First-principles data

| compound | symmetry | case | method | remark | result |
|---|---|---|---|---|---|
| Ge2SeTe | Pmn21 | - | DFT-LDA | doubtful: it includes the strain energy of another functional's geometry | E_form -0.1 eV/atom |
| MnPt3 | P4/mmm | +1.6% biaxial strain in the (001) plane | GGA-PBEsol | - | εzz (z normal to the (001) plane) -1.755 % |
| NiCo6Ag | P4/mmm | - | r2SCAN meta-GGA | - | DOS near EF (about ±0.2 eV) 0.703 states/eV per atom; spin polarisation of the electronic states near the Fermi level -65.66 %; max. atomic spin moment ms 2.030 μB; orbital magnetic moment of the most magnetic element 0.085 μB |
| C4H4GaI3N2 | #2 | - | r2SCAN+D3(BJ) | doubtful | hole effective mass mh* harmonically averaged over directions 2.147 m0 |